{"formula": "alpha-cristobalite SiO2 (101) surface carrying 4.9 × 10¹⁴ single silanols/cm²", "case": "band of the antisymmetric C-H stretch of CH3 bonded to N (the lower in wavenumber of 2 such; 3 modes per cell) at the reacting site after the step Zn-O-H* + Hf(NMe2)4 → Zn-O-Hf(NMe2)3* + HNMe2 (earlier: ZnMe2 binds at O-H and loses Me as CH4, then H2O replaces the grafted group's Me with OH, releasing CH4), in-plane cell area of 1.6 nm²", "xc": "r²SCAN+rVV10", "remark": "the product may have lower forms", "mean length of the stretching bonds [Å]": 1.101, "Cartesian force constant between the bond's two atoms (along the bond) [eV/Å²]": 27.4}